## clean silicon (111)-2×2 with adatoms, band of the Si-H stretch of SiH bonded to three Si (one mode per cell) at the reacting site after the step AsH3(g) → AsH2* + H* (at an adatom and the nearest rest atom (bare Si and bare Si)), 1.5 nm² cell
DFT (PBEsol) results
remark: the product may have lower forms
harmonic frequency: 2091 cm⁻¹

## wurtzite gallium nitride (space group P6₃mc, hexagonal), defect pair of a manganese atom occupying a gallium lattice site and interstitial nitrogen, charge -1, Cs symmetry, local vibrational mode: the 3rd highest of 3, in a phonon gap
HSE06 at r²SCAN's lattice results
remark: its lab check passed, but had no case like this
harmonic vibrational frequency: 437 cm⁻¹

## SiO₂(101) (α-cristobalite, 4.9 single silanols/nm²), band of the Si-O stretch of OH bonded to Si (mixed with the motion of the slab's own bonds; 5 modes per cell) at the reacting site after the step O-SiMe3* + Al2Me6 → O-Al2Me5* + SiMe4 (earlier: SiMe3(NMe2) binds at O-H and loses NMe2 as HNMe2), 1.6 nm² cell
rev-vdW-DF2 results
remark: such values missed their lab check in r2SCAN+rVV10; the product may have lower forms
intensity-weighted centroid of the harmonic frequencies: 941 cm⁻¹

## Mo(110) (clean), band of the antisymmetric deformation of CH3 bonded to Al and Mo (mixed with the antisymmetric deformation of CH3 bonded to Al; the higher in wavenumber of 2 such; one mode per cell) at the reacting site after the step AlMe3 → AlMe2* + Me*, 1.1 nm² cell
r²SCAN+rVV10 results
remark: such values missed their lab check in r2SCAN+rVV10; the product may have lower forms
harmonic frequency: 1421 cm⁻¹
harmonic wavenumber with deuterium substituted for hydrogen: 1029 cm⁻¹

## 4H-silicon carbide, defect pair of a nitrogen atom occupying a carbon lattice site and an interstitial nitrogen atom, 4H polytype, charge +1, Cs symmetry, local vibrational mode: the highest of 5, mainly a stretch of C-N
PBEsol at r²SCAN's lattice results
harmonic vibrational frequency: 1302 cm⁻¹

## 2H-tungsten diselenide, defect pair of an oxygen atom occupying a selenium lattice site and a vacant selenium site, 2H polytype, at the measured lattice, charge 0, C3v symmetry, local vibrational mode: the 2nd highest of 2, 2-fold degenerate
r2SCAN meta-GGA results
harmonic vibrational frequency: 493 cm⁻¹
harmonic vibrational frequency with ¹⁸O substituted for ¹⁶O at the defect O atom: 466 cm⁻¹

## Ru(0001) (clean), band of the C-O stretch of CO bonded to W (mixed with the C-O stretch of CO bonded to Ru; the lower in wavenumber of 2 such; one mode per cell) at the reacting site after the step W(CO)5* → W(CO)4* + CO* (earlier: W(CO)6 dissociates at its bond to CO), 1.0 nm² cell
rev-vdW-DF2 results
remark: such values missed their lab check in r2SCAN+rVV10; the product may have lower forms
harmonic frequency: 1994 cm⁻¹

## InGaZnO₄ (amorphous, surface OH: 6.9 nm⁻²), band of the O-H stretch of hydrogen-bonded OH bonded to Ga and In (one mode per cell) at the reacting site after the step O-H* + HfCl4 → O-HfCl3* + HCl, 1.2 nm² cell
r²SCAN+rVV10 results
remark: such values missed their lab check in r2SCAN+rVV10; one small patch, and a learned potential made the glass; the product may have lower forms
harmonic frequency: 3249 cm⁻¹
harmonic wavenumber with deuterium substituted for hydrogen: 2372 cm⁻¹

## α-quartz GeO2 (space group P3121), Al on Ge's site next to N on O's site, charge +1, C1 symmetry, local vibrational mode: the 2nd highest of 5 found about its light atoms, in a phonon gap
RPBE at r²SCAN's lattice results
remark: its lab check passed, but had no case like this
harmonic vibrational frequency: 687 cm⁻¹

## polar orthorhombic hafnium oxide (space group Pca2₁, orthorhombic), defect pair of a zirconium atom occupying a hafnium lattice site and an interstitial hydrogen atom, charge -1, C1 symmetry, local vibrational mode: the 3rd highest of 3
HSE06 at r²SCAN's lattice results
harmonic vibrational frequency: 1119 cm⁻¹

## Al₂O₃(0001) (α phase, bare surface), band of the Al-O stretch of O bonded to Al and Hf (one mode per cell) at the reacting site after the step HfCl3* → HfCl2* + Cl* (earlier: HfCl4 dissociates at its bond to Cl), 1.4 nm² cell
rev-vdW-DF2 results
remark: such values missed their lab check in r2SCAN+rVV10; other bonds also changed, which the equation doesn't show; the product may have lower forms; less sure, as it couples to atoms that were held
harmonic frequency: 792 cm⁻¹

## bare Ir(111), band of the bend of CH bonded to two C, Ir and Pt (mixed with the rock of CH2 bonded to C and Ir; the 5th highest in wavenumber of 5 such; 3 modes per cell) at the reacting site after the step Pt(MeCp)Me3 → C9H15Pt* + H* (Pt(MeCp)Me3 dissociates at a C-H bond of the ring's methyl), 1.0 nm² cell
rev-vdW-DF2 results
remark: such values missed their lab check in r2SCAN+rVV10; the product may have lower forms
intensity-weighted centroid of the harmonic frequencies: 784 cm⁻¹

## boron nitride (space group F4̄3m, cubic), defect pair of a sulfur atom occupying a nitrogen lattice site and an interstitial hydrogen atom, charge 0, C3v symmetry, local vibrational mode: the 2nd highest of 2, a bend or wag of H across its bond to B, 2-fold degenerate
HSE06 at r²SCAN's lattice results
harmonic vibrational frequency: 1938 cm⁻¹

## β-Si3N4(0001) with 6.0 NH2 and 6.0 NH per nm², band of the rock of NH2 bonded to Si (5 modes per cell) at the reacting site before the step Mo(CO)6 → Mo(CO)5* + CO, 1.5 nm² cell
DFT (PBEsol) results
remark: such values missed their lab check in r2SCAN+rVV10
intensity-weighted centroid of the harmonic frequencies: 876 cm⁻¹

## W(110) (clean), band of the wag of CH2 bonded to C and S (mixed with the rock of CH3 bonded to C; one mode per cell) at the reacting site after the step EtSH → SEt* + H* (EtSH dissociates at a bond to H), 1.1 nm² cell
r²SCAN+rVV10 results
remark: such values missed their lab check in r2SCAN+rVV10; the product may have lower forms
harmonic frequency: 1237 cm⁻¹
harmonic wavenumber with deuterium substituted for hydrogen: 983 cm⁻¹

## AlN(101̄0) with all Al on-top sites singly occupied by NH₂ and all N on-top sites by H, band of the N-H stretch of hydrogen-bonded NH bonded to three Al (one mode per cell) at the reacting site after the step N-H* + N-Hf(NH2)3* → (N)2Hf(NH2)2* + NH3 (earlier: HfCl4 binds at N-H and loses Cl as HCl, then NH3 replaces the grafted group's Cl with NH2, releasing HCl (three times)), 0.9 nm² cell
rev-vdW-DF2 results
remark: the product may have lower forms
harmonic frequency: 3036 cm⁻¹